Computed values

compound, symmetry, system, experiment, functional, result
monoclinic TaMo5, P2/m, -, -, EAM (force field), lowest optical-branch frequency at the BZ center (negative for an imaginary mode) 101.0 cm-1
2H-AlP, -, "ε_[1-100] = +1%, uniaxial", -, PET-OMAD-S (machine-learned potential), lowest optical-branch frequency at the BZ center (negative for an imaginary mode) 95.94 cm-1
trigonal CdCuAl2, P-3m1, -, -, PET-MAD-S 1.6 (machine-learned potential), lowest optical-branch frequency at the BZ center (negative for an imaginary mode) 47.43 cm-1
trigonal La2O3, P-3m1, -, -, DFT (PBE), lowest optical-branch frequency at the BZ center (negative for an imaginary mode) 96.91 cm-1
orthorhombic ordered Hf0.75Zr0.25, Pmm2, "(010)-plane biaxial strain: +2.4%, cell clamped out of plane", -, PET-OMat-S (machine-learned potential), lowest optical-branch frequency at the BZ center (negative for an imaginary mode) 66.79 cm-1
rhombohedral InAlO3, R-3c, -, -, MACE-MPA-0 (machine-learned potential), lowest optical-branch frequency at the BZ center (negative for an imaginary mode) -147.2 cm-1
HfTiO4, Cm, -, "HfTiO4 (orthorhombic, Pbcn): refractive index 2.2 (film, at 550 nm, annealed, XPS Hf:Ti 0.38:0.62)", DFT (PBEsol), lowest optical-branch frequency at the BZ center (negative for an imaginary mode) 48.43 cm-1; mean electronic dielectric constant ε∞ 4.900; mean long-wavelength refractive index 2.213
trigonal MnCo6Ni5, P3m1, -, -, PET-OMat-S (machine-learned potential), lowest optical-branch frequency at the BZ center (negative for an imaginary mode) 37.87 cm-1